Lu2V2SeO7 (P1), middle pair by GGA-PBEsol -> pair interaction energy (negative = attractive) -1.294 eV
orthorhombic AlZn₅SeTe₅ (Aem2, no. 39), middle impurity pair by r²SCAN (remark: doubtful) -> pair interaction energy (negative = attractive) 0.048 eV